First-principles data

| crystal | case | method | remark | transition level above valence band of Si0.5Ge0.5 (+2/+1) [eV] | transition level above valence band of Si0.5Ge0.5 (+2/0) [eV] |
|---|---|---|---|---|---|
| regular Si-Si bond with added 2 H near the interface of SiO2 on relaxed Si0.5Ge0.5(001) | distance from interface 2 into the Si0.5Ge0.5: 0.7 Å | r2SCAN | one site in one model; one charge is only metastable; the passivant doesn't stay bonded at the defect; the same calculation in HSE06 missed its lab check | -0.49 | -1.54 |